Computed values

formula  theory  remark  Γ_ex per path for adatom exchange with a surface atom at 25 °C [s⁻¹]  Γ_ex per path for adatom exchange with a surface atom at 100 °C [s⁻¹]  Γ_ex per path for adatom exchange with a surface atom at 250 °C [s⁻¹]  Γ_ex per path for adatom exchange with a surface atom at 400 °C [s⁻¹]
isolated Au adatom on Cu(100) under 1.5% biaxial tensile strain  transition-state theory on RPBE with r2SCAN+rVV10's prefactor  not checked against measurements; the prefactor is assumed, and may be tenfold off  2.3  580  320000  1.1e+07
single W adatom on the Al(111) surface whose outermost layer is one-quarter Ta  transition-state theory on PBEsol with r2SCAN+rVV10's prefactor  not checked against measurements; the adatom is metastable, as it's lower once it enters or rearranges the surface; the added element's arrangement is assumed; the prefactor is assumed, and may be tenfold off  2.1e-07  0.0015  36  9700
lone Rh ad-atom on W(100)  transition-state theory on r2SCAN+rVV10  this method missed its lab check on barriers; the slab's magnetism may be an artefact; the prefactor is assumed, and may be tenfold off  3.9e-14  5.7e-09  0.0044  8.0